Computed values

rev-vdW-DF2 predicts that Ag3Ni2 (Immm) (constrained to the Ni2Cu3 lattice) has a calculated band gap of 0.0 eV.
DFT (PBEsol) gives RhAu (I41/amd) (on the lattice of RhNi) a density of states within about 0.2 eV of the Fermi level of 1.369 states/eV per atom and a mean Fermi velocity of 3.217 10⁵ m/s.